Calculated properties

When the protolytic cleavage of a ligand from GaF3 by (CH3)3CNH2 yielding Ga((CH3)3CNH)F2 and HF in the gas phase is calculated with ωB97M-V//ωB97X-D3(BJ), the enthalpy of reaction at 298 K is 18.2 kJ/mol, the Gibbs free energy of the products relative to the reactants at 100 °C and 1 bar is 22.7 kJ/mol, the Gibbs free energy of the products relative to the reactants at 200 °C and 1 bar is 24.4 kJ/mol, the Gibbs free energy of the products relative to the reactants at 300 °C and 1 bar is 26.2 kJ/mol and the Gibbs free energy of the products relative to the reactants at 400 °C and 1 bar is 27.8 kJ/mol.
When the gas-phase oxidative addition Rh(acac)(cod) + SiH2Cl2 → Rh(SiH2Cl)(acac)(cod)Cl (acac: acetylacetonate, cod: 1,5-cyclooctadiene) is calculated with PBE0-D3(BJ)//ωB97X-D3(BJ) (remark: the same calculation in ωB97M-V missed its lab check on transition metals' reaction enthalpies; a species has a lower, rearranged form), the enthalpy of reaction at 298 K is 28.0 kJ/mol.
We ran ωB97M-V//ωB97X-D3(BJ) on the homogeneous gas-phase protolytic reaction between AlH(CH3)2 and PH3 producing AlH(CH3)(PH2) and CH4 and found that its enthalpy of reaction at 298 K is -45.4 kJ/mol, its Gibbs free energy of the products relative to the reactants at 100 °C and 1 bar is -42.8 kJ/mol, its Gibbs free energy of the products relative to the reactants at 200 °C and 1 bar is -42.4 kJ/mol, its Gibbs free energy of the products relative to the reactants at 300 °C and 1 bar is -42.1 kJ/mol and its Gibbs free energy of the products relative to the reactants at 400 °C and 1 bar is -41.8 kJ/mol.
We ran PW6B95-D3(BJ)//ωB97X-D3(BJ) on the gas-phase abstraction Ir(cod)Cp + CH3 → Ir(cyclo[CH2CH2CHCHCH2CHCHCH])Cp + CH4 (cod: 1,5-cyclooctadiene) (remark: the same calculation in ωB97M-V missed its lab check on transition metals' reaction enthalpies) and found that its enthalpy of reaction at 298 K is -64.0 kJ/mol.
We ran PW6B95-D3(BJ)//ωB97X-D3(BJ) on the gas-phase ligand exchange TaH3Cp2 + AlCl3 → TaH2Cp2Cl + AlHCl2 (remark: not checked against measurements) and found that its enthalpy of reaction at 298 K is 55.8 kJ/mol.
When the homogeneous gas-phase protolytic reaction between Zr(OH)2Cl2 and H2O producing Zr(OH)3Cl and HCl is calculated with ωB97M-V//ωB97X-D3(BJ) (remark: this method missed its lab check on transition metals' reaction enthalpies), the enthalpy of reaction at 298 K is 27.2 kJ/mol, the Gibbs free energy of the products relative to the reactants at 100 °C and 1 bar is 25.2 kJ/mol, the Gibbs free energy of the products relative to the reactants at 200 °C and 1 bar is 24.4 kJ/mol, the Gibbs free energy of the products relative to the reactants at 300 °C and 1 bar is 23.5 kJ/mol and the Gibbs free energy of the products relative to the reactants at 400 °C and 1 bar is 22.5 kJ/mol.
We ran ωB97M-V//ωB97X-D3(BJ) on the metathesis reaction SiH2I2 + SiCl4 → SiHClI2 + SiHCl3 in the gas phase (remark: not checked against measurements) and found that its enthalpy of reaction at 298 K is -0.6 kJ/mol, its Gibbs free energy of the products relative to the reactants at 100 °C and 1 bar is -7.6 kJ/mol, its Gibbs free energy of the products relative to the reactants at 200 °C and 1 bar is -9.4 kJ/mol, its Gibbs free energy of the products relative to the reactants at 300 °C and 1 bar is -11.2 kJ/mol and its Gibbs free energy of the products relative to the reactants at 400 °C and 1 bar is -12.9 kJ/mol.
We ran r2SCAN-D4//ωB97X-D3(BJ) on the homogeneous gas reaction InF3 + GeH2 → In(GeH2F)F2 (bond insertion) and found that its enthalpy of reaction at 298 K is -257.6 kJ/mol.
We ran r2SCAN-D4//ωB97X-D3(BJ) on the metathesis reaction RhCl(CO)2 + In(CH3)3 → Rh(CH3)(CO)2 + In(CH3)2Cl in the gas phase (remark: not checked against measurements) and found that its enthalpy of reaction at 298 K is -25.9 kJ/mol.
We ran ωB97M-V//ωB97X-D3(BJ) on the homogeneous gas-phase protolytic reaction between GaFI2 and HI producing GaI3 and HF and found that its enthalpy of reaction at 298 K is -38.0 kJ/mol, its Gibbs free energy of the products relative to the reactants at 100 °C and 1 bar is -31.3 kJ/mol, its Gibbs free energy of the products relative to the reactants at 200 °C and 1 bar is -29.0 kJ/mol, its Gibbs free energy of the products relative to the reactants at 300 °C and 1 bar is -26.7 kJ/mol and its Gibbs free energy of the products relative to the reactants at 400 °C and 1 bar is -24.4 kJ/mol.
We ran CCSD(T)//ωB97X-D3(BJ) on the homogeneous gas-phase protolytic reaction between GeH2(OH)2 and H2O producing GeH(OH)3 and H2 and found that its enthalpy of reaction at 298 K is -41.4 kJ/mol.
When the homogeneous gas reaction Pt(CH3)2(CO)2 + SiCl2 → Pt(SiCl2CH3)(CH3)(CO)2 (bond insertion) is calculated with PW6B95-D3(BJ)//ωB97X-D3(BJ) (remark: the same calculation in ωB97M-V missed its lab check on transition metals' reaction enthalpies), the enthalpy of reaction at 298 K is -245.7 kJ/mol.
We ran r2SCAN-D4//ωB97X-D3(BJ) on the gas-phase insertion SiH2Cl2 + GeH2 → GeH2ClSiH2Cl and found that its enthalpy of reaction at 298 K is -161.7 kJ/mol.
We ran ωB97M-V//ωB97X-D3(BJ) on the gas-phase ligand exchange TiI4 + GeH4 → TiHI3 + GeH3I (remark: not checked against measurements) and found that its enthalpy of reaction at 298 K is 80.3 kJ/mol, its Gibbs free energy of the products relative to the reactants at 100 °C and 1 bar is 64.3 kJ/mol, its Gibbs free energy of the products relative to the reactants at 200 °C and 1 bar is 59.2 kJ/mol, its Gibbs free energy of the products relative to the reactants at 300 °C and 1 bar is 53.9 kJ/mol and its Gibbs free energy of the products relative to the reactants at 400 °C and 1 bar is 48.4 kJ/mol.
We ran r2SCAN-D4//ωB97X-D3(BJ) on the homogeneous gas-phase protolytic reaction between MoI4 and CH3OH producing Mo(CH3O)I3 and HI (remark: the same calculation in ωB97M-V missed its lab check on transition metals' reaction enthalpies) and found that its enthalpy of reaction at 298 K is 20.2 kJ/mol.
We ran PW6B95-D3(BJ)//ωB97X-D3(BJ) on the gas-phase ligand exchange NiHCl + SiH4 → NiH2 + SiH3Cl (remark: not checked against measurements; a ground state's spin is unsure) and found that its enthalpy of reaction at 298 K is 64.6 kJ/mol.